First-principles data

According to r²SCAN+U, ZnNi3B4O10 [P1] has a Λ_50 (r2SCAN+U phonon BTE, 300 K) of 25.0 nm and a four-phonon scattering fraction for heat-carrying modes at room temperature from the Boltzmann transport equation with r2SCAN+U of 15.0 %.
At the r²SCAN+U level, triclinic CuWO4 [P-1] shows a Λ_50 (r2SCAN+U phonon BTE, 300 K) of 31.8 nm, a four-phonon scattering fraction for heat-carrying modes at room temperature from the Boltzmann transport equation with r2SCAN+U of 12.3 % and a proportion of r2SCAN+U κ_lat remaining with grain-boundary scattering in 50 nm grains at room temperature of 60.1 %.
According to r²SCAN+U, MnCr2O4 [Fd-3m] has a Λ_50 (r2SCAN+U phonon BTE, 300 K) of 162.2 nm, a four-phonon scattering fraction for heat-carrying modes at room temperature from the Boltzmann transport equation with r2SCAN+U of 3.6 % and a r2SCAN+U isotope effect P = κ_pure/κ_nat − 1 on the lattice thermal conductivity at room temperature of 0.78 %.
According to r²SCAN+U, NiV2O6 [P-1] has a Λ_50 (r2SCAN+U phonon BTE, 300 K) of 32.3 nm and a four-phonon scattering fraction for heat-carrying modes at room temperature from the Boltzmann transport equation with r2SCAN+U of 6.0 %.